{"formula": "O vacancy near the amorphous La2O3/amorphous HfO2 interface", "case": "1.2 Å deep in the a-La2O3 layer measured from interface 1, bonded to 1 Hf and 3 La", "xc": "r²SCAN", "remark": "one site in one model; includes a wider rearrangement of the stack; not converged with the cell's size; a lower structure may be missing; the same calculation in HSE06 missed its lab check", "U_eff (q = +1) [eV]": 0.33}
{"formula": "Ga_Si near the SiO2/Al0.25Ga0.75N polar-face interfaces", "case": "1.2 Å from the N-face Al0.25Ga0.75N (000-1) interface (interface 2) into the amorphous SiO2, bonded to 1 N + 3 O", "xc": "TASK", "remark": "one site in one model; includes a wider rearrangement of the stack; involves a charge at which the stack's own anions bond to each other; the same calculation in HSE06 missed its lab check", "U_eff (q = 0) [eV]": -1.00}
{"formula": "Ge monovacancy in the vicinity of the Si0.75Ge0.25(001)/SiO2 interface with Si0.75Ge0.25 epitaxially strained to Si", "case": "6.1 Å deep in Si0.75Ge0.25 from interface 2, site coordinated by 1 Ge and 3 Si", "xc": "r²SCAN", "remark": "one site in one model; a nearby site is lower; a lower state of another sort isn't counted; not converged with the cell's size; the same calculation in HSE06 missed its lab check", "U_eff (q = 0) [eV]": 0.39, "U_eff (q = -1) [eV]": 0.37, "U_eff (q = -2) [eV]": 0.51}
{"formula": "Ga replacing As near the interface between a HfO2 overlayer and GaAs(110)", "case": "interface 1 (HfO2 on the upper (110) face of GaAs), 7.3 Å into GaAs, bonded to 4 Ga", "xc": "r²SCAN", "remark": "one site in one model; the same calculation in HSE06 missed its lab check", "U_eff (q = +1) [eV]": 0.53, "U_eff (q = 0) [eV]": 0.30, "U_eff (q = -1) [eV]": 0.30}
{"formula": "N on O's site in amorphous In-Zn oxide (In:Zn = 5:1)", "case": "at an O site originally bonded to In at 2.05 Å, In at 2.09 Å, In at 2.09 Å", "xc": "HISS", "remark": "a learned potential made the glass; not checked against measurements, and a related check on crystals missed; a single hole may be bound too weakly; one site in one model; may include the glass's own relaxation; includes a lasting rearrangement of the glass", "effective electron–electron correlation energy U [eV]": -0.24}
{"formula": "Si vacancy near the SiO2/4H-SiC(1-100) interface", "case": "0.2 Å into 4H-SiC from interface 2, site bonded to 3 C + 1 O", "xc": "HISS", "remark": "one site in one model; the defect moves or rebonds away from this site; a broken-symmetry spin state; the same calculation in HSE06 missed its lab check", "U_eff (q = 0) [eV]": -0.09, "U_eff (q = -1) [eV]": 0.61}
{"formula": "(O2)_i in a-GaZnO (Ga:Zn = 5:1)", "case": "adjacent to a void, where the charge 0 state is a triplet O2 molecule with no metal bound to either O", "xc": "HISS", "remark": "a learned potential made the glass; not checked against measurements, and a related check on crystals missed; one site in one model", "effective electron–electron correlation energy U [eV]": 0.09}
{"formula": "Ge on Si's site near the interface of SiO2 on Si3N4", "case": "0.9 Å into the amorphous SiO2 from interface 2, at a site bonded to 1 N + 3 O", "xc": "r²SCAN", "remark": "one site in one model; the same calculation in HSE06 missed its lab check", "U_eff (q = -1) [eV]": -0.05}
{"formula": "single oxygen vacancy near the interface between (100)-oriented orthorhombic Hf0.5Zr0.5O2 and the amorphous Al2O3 beneath it", "case": "3.3 Å into the orthorhombic Hf0.5Zr0.5O2 layer from interface 1, coordinated by 1 Hf plus 2 Zr", "xc": "r²SCAN", "remark": "one site in one model; the same calculation in HSE06 missed its lab check", "U_eff (q = +1) [eV]": 0.52, "U_eff (q = 0) [eV]": 0.90, "U_eff (q = -1) [eV]": -0.01}
{"formula": "interstitial O atom close to the interface of amorphous SiO2 with single-layer MoS2", "case": "in a-SiO2, 7.8 Å from interface 2, nearest neighbours 1 O + 1 Si (q = 0) and 2 Si (q = -2)", "xc": "r²SCAN+rVV10", "remark": "one site in one model; the same calculation in HSE06 missed its lab check", "U_eff (q = -1) [eV]": -0.04}
{"formula": "interstitial H near the interface of amorphous Al2O3 on amorphous Si3N4", "case": "2.3 Å into the amorphous Si3N4 from interface 2, bonded to 1 N at charge +1, bonded to 1 Al + 1 Si at charge -1", "xc": "r²SCAN", "remark": "one site in one model; the H stays a proton, with its electrons on the stack's own atoms; its depth differs with its charge; the same calculation in HSE06 missed its lab check", "U_eff (q = 0) [eV]": -3.49}
{"formula": "interstitial Ge near the interface of HfO2/SiO2 on Si0.75Ge0.25(001) strained to Si", "case": "0.9 Å into the Si0.75Ge0.25 from interface 4, the lower (001) face of Si0.75Ge0.25 against SiO2, bonded to 3 O at charge +2, bonded to 2 Si at charge -1", "xc": "HISS", "remark": "one site in one model; its depth differs with its charge; the same calculation in HSE06 missed its lab check", "U_eff (q = +1) [eV]": 0.18}
{"formula": "In-on-Hf substitutional defect near the amorphous HfO2/amorphous In2O3 heterointerface", "case": "d = 2.2 Å from interface 1 into a-HfO2, local coordination 6 × O", "xc": "TASK", "remark": "one site in one model; involves a charge at which the stack's own anions bond to each other; the same calculation in HSE06 missed its lab check", "U_eff (q = 0) [eV]": -0.37}
{"formula": "N-vacancy defect near the interface between Si2N2O and Si(001)", "case": "d = 1.4 Å from interface 1 into a-Si2N2O, local coordination 3 × Si", "xc": "HISS", "remark": "one site in one model; includes a wider rearrangement of the stack; the same calculation in HSE06 missed its lab check", "U_eff (q = 0) [eV]": -0.74}
{"formula": "substitutional W on the Hf site near the interface of amorphous HfO2 on monolayer WSe2", "case": "d = 5.9 Å from interface 1 into a-HfO2, local coordination 7 × O", "xc": "HSE06+D3(BJ)", "remark": "one site in one model; not converged with the cell's size; this method missed its lab check", "U_eff (q = 0) [eV]": 1.50}
{"formula": "N-vacancy defect near the interface between SiO2 and GaN(1-100)", "case": "1.7 Å from interface 1 on the GaN side, site with 4 Ga neighbors", "xc": "r²SCAN", "remark": "one site in one model; the defect moves or rebonds away from this site; includes a wider rearrangement of the stack; its rebonding leaves an atom further out short of a bond; the same calculation in HSE06 missed its lab check", "U_eff (q = +2) [eV]": 0.40}